First-principles data

trigonal Ba2SrSn3O9 [P-3m1, #164]; r2SCAN meta-GGA; alloy formation enthalpy from the Pm-3m parent compounds BaSnO3 and SrSnO3 1.665 meV per atom